Calculated properties

According to DFT-r2SCAN, GaCa2SbO6 in No. 12 has a formation energy from the elements of -2.5 eV per atom.